When the (10-10) face of C1 N1 Ti2 (P-3m1, trigonal) (10.4 Å thick film) is calculated with RPBE (remark: doubtful: it includes the strain energy of another functional's geometry), the surface energy per unit area is 2.14 J m⁻².
We ran PW91 on the (010) face of C1 Ge4 Pb1 Si3 Sn1 (Cm, monoclinic) (7.8 Å thick film) (remark: doubtful: it includes the strain energy of another functional's geometry) and found that its surface energy per unit area is 0.60 J m⁻².
When the (010) face of monoclinic Ga2S3 (Cc, monoclinic) (6.6 Å thick film) is calculated with GGA-PBE, the surface energy per unit area is 0.35 J m⁻².
When the (110) face of Ag1 I1 O4 (I-42m, tetragonal) (3.7 Å thick film) is calculated with GGA-PBEsol (remark: doubtful: it includes the strain energy of another functional's geometry), the surface energy per unit area is 0.16 J m⁻².
We ran PET-OMat-S (machine-learned potential) on the (001) face of S phase (MgCuAl2) (7.0 Å thick film) and found that its surface energy per unit area is 1.36 J m⁻².
We ran SevenNet-0 (machine-learned potential) on the (0001) face of hcp Na (6.2 Å thick film) and found that its surface energy per unit area is 0.09 J m⁻². In the lab, Na (bcc, Im-3m) shows a mean surface energy of 0.273 J/m² (polycrystal, ultrasonic measurement).
We ran GGA-PBEsol on the (100) face of Fe1 Li1 P1 (P4/nmm, tetragonal) (5.5 Å thick film) (remark: doubtful) and found that its surface energy per unit area is 1.86 J m⁻².
We ran optB88-vdW on the (010) surface of PdSeS (Pca21) (11.4 Å film) (remark: doubtful: it includes the strain energy of another functional's geometry) and found that its surface energy per unit area is 0.76 J m⁻².
We ran r²SCAN on the (100) face of tetragonal ZrAl3 (10.0 Å thick film) and found that its surface energy per unit area is 1.81 J m⁻².
When the (11-20) face of Al1 As5 Ga2 In2 (R3m, rhombohedral) (8.4 Å thick film) is calculated with SevenNet-l3i5 (machine-learned potential), the surface energy per unit area is 0.47 J m⁻².
We ran LDA on the (010) face of C2 Ni1 Y1 (Amm2, orthorhombic) (9.0 Å thick film) (remark: doubtful: it includes the strain energy of another functional's geometry) and found that its surface energy per unit area is 2.55 J m⁻².
When the (100) face of Hf3 O8 Zr1 (Cmmm, orthorhombic) (6.8 Å thick film) is calculated with MACE-MPA-0 (machine-learned potential), the surface energy per unit area is 0.69 J m⁻².
We ran PET-OMat-S+D3(BJ) (machine-learned potential) on the (100) face of O6 Sn1 Sr2 Ti1 (I4/m, tetragonal) (8.4 Å thick film) and found that its surface energy per unit area is 1.30 J m⁻².
When the (10-10) face of Cu1 Sc1 Si1 (P-62m, hexagonal) (11.0 Å thick film) is calculated with PW91 (remark: doubtful: it includes the strain energy of another functional's geometry), the surface energy per unit area is 1.91 J m⁻².
When the (111) face of L12 PtFe3 (8.6 Å thick film) is calculated with LDA (remark: doubtful: it includes the strain energy of another functional's geometry), the surface energy per unit area is 2.48 J m⁻².
When the (11-20) face of Al1 B1 N2 (P3m1, trigonal) (5.7 Å thick film) is calculated with GGA-PBEsol, the surface energy per unit area is 0.86 J m⁻².
When the (11-20) face of C2 Si1 Zr1 (R3m, rhombohedral) (6.6 Å thick film) is calculated with PET-OMAD-S (machine-learned potential), the surface energy per unit area is 1.41 J m⁻².
We ran GGA-PBE on the (10-10) face of S1 Se1 Zn2 (P63mc, hexagonal) (10.3 Å thick film) and found that its surface energy per unit area is 0.42 J m⁻².
We ran GGA-PBEsol on the (10-10) surface of Li2HCl (R-3m) (4.8 Å film) and found that its surface energy per unit area is 0.37 J m⁻².
We ran SevenNet-0 (machine-learned potential) on the (010) surface of TiMo (Cmmm) (7.0 Å film) and found that its surface energy per unit area is 2.49 J m⁻².
We ran PW91 on the (010) face of orthorhombic TiNiSi (7.3 Å thick film) (remark: doubtful: it includes the strain energy of another functional's geometry) and found that its surface energy per unit area is 2.65 J m⁻².
When the (110) face of Mo1 N2 W1 (I4mm, tetragonal) (4.0 Å thick film) is calculated with PET-OMat-S (machine-learned potential), the surface energy per unit area is 1.66 J m⁻².
We ran WC on the (001) face of O2 Ti1 (Pnma, orthorhombic) (18.0 Å thick film) (remark: doubtful: it includes the strain energy of another functional's geometry) and found that its surface energy per unit area is 0.82 J m⁻². Measurements on O2 Ti1 (rutile, P42/mnm) find a mean surface energy of 2.2 J/m² (surface enthalpy).
When the (0001) face of Hg1 Sn3 (P63/mmc, hexagonal) (5.5 Å thick film) is calculated with GGA-PBEsol, the surface energy per unit area is 0.37 J m⁻².
When the (110) face of zincblende BSb (5.6 Å thick film) is calculated with GGA-PBEsol (remark: doubtful: it includes the strain energy of another functional's geometry), the surface energy per unit area is 1.38 J m⁻².
We ran r²SCAN on the (110) face of MgAgAs-type ScAuSn (20.7 Å thick film) and found that its surface energy per unit area is 1.46 J m⁻².
We ran GGA-PBE on the (001) surface of rutile GeO2 (P42/mnm) (7.3 Å film) and found that its surface energy per unit area is 2.02 J m⁻².
When the (110) face of C1 Ta1 Ti1 (Imma, orthorhombic) (4.3 Å thick film) is calculated with GGA-PBEsol, the surface energy per unit area is 2.29 J m⁻².
We ran BLYP on the (110) face of Co1 Fe4 (I4/m, tetragonal) (4.5 Å thick film) (remark: doubtful: it includes the strain energy of another functional's geometry) and found that its surface energy per unit area is 2.20 J m⁻².
We ran GGA-PBEsol on the (111) face of Ag3 Ti1 (Pm-3m, cubic) (9.4 Å thick film) and found that its surface energy per unit area is 1.07 J m⁻².
When the (001) face of Hf1 O4 Zr1 (P21/c, monoclinic) (10.7 Å thick film) is calculated with PET-OMat-S (machine-learned potential), the surface energy per unit area is 1.29 J m⁻².
We ran GGA-PBEsol on the (001) surface of VS (Pnma) (11.4 Å film) and found that its surface energy per unit area is 1.28 J m⁻².